LaMgPt2Ge2 (P-3m1)
functional: DFT (r2SCAN)
mean Bader charge (La): 1.65 e
mean Bader charge (Mg): 1.64 e
mean Bader charge (Pt): -1.50 e
mean Bader charge (Ge): -0.15 e

Mg7(HAsO4)4(AsO4)2 (P-1)
functional: DFT (r2SCAN)
mean Bader charge (Mg): 1.78 e
mean Bader charge (H): 0.65 e
mean Bader charge (As): 2.87 e
mean Bader charge (O): -1.35 e

TaNbZn2 (P4/mmm)
functional: DFT (r2SCAN)
mean Bader charge (Ta): 0.56 e
mean Bader charge (Nb): 0.58 e
mean Bader charge (Zn): -0.57 e

Y3Mg2Ir2PdZn (Amm2)
functional: DFT (r2SCAN)
mean Bader charge (Y): 1.65 e
mean Bader charge (Mg): 1.43 e
mean Bader charge (Ir): -2.63 e
mean Bader charge (Pd): -2.38 e
mean Bader charge (Zn): -0.17 e

Ti4Ir5Ga (P4/mmm)
functional: DFT (r2SCAN)
mean Bader charge (Ti): 1.55 e
mean Bader charge (Ir): -1.40 e
mean Bader charge (Ga): 0.78 e

CsAs4O6Br (P6/mmm)
functional: r2SCAN+rVV10
mean Bader charge (Cs): 0.91 e
mean Bader charge (As): 1.76 e
mean Bader charge (O): -1.21 e
mean Bader charge (Br): -0.70 e

CuIn2 (Fm-3m)
functional: DFT (r2SCAN)
mean Bader charge (Cu): -0.47 e
mean Bader charge (In): 0.24 e

Gd3Mg3AuTl2 (P-62m)
functional: DFT (r2SCAN)
mean Bader charge (Gd): 1.42 e
mean Bader charge (Mg): 1.36 e
mean Bader charge (Au): -3.37 e
mean Bader charge (Tl): -2.47 e

Ba2NiAs2 (C2/m)
functional: r2SCAN+rVV10
mean Bader charge (Ba): 1.25 e
mean Bader charge (Ni): -0.22 e
mean Bader charge (As): -1.14 e

Y4Si3S12 (P21/c)
functional: DFT (r2SCAN)
mean Bader charge (Y): 2.07 e
mean Bader charge (Si): 2.73 e
mean Bader charge (S): -1.37 e

Ca2Pd2Pt (C2/c)
functional: DFT (r2SCAN)
mean Bader charge (Ca): 1.38 e
mean Bader charge (Pd): -0.79 e
mean Bader charge (Pt): -1.18 e

Ra2NpS6 (P42/nmc)
functional: r2SCAN+rVV10
mean Bader charge (Ra): 1.54 e
mean Bader charge (Np): 2.02 e
mean Bader charge (S): -0.85 e